r²SCAN gives MgFeCl6 [R-3] a mean atomic volume of 21.7 Å³/atom.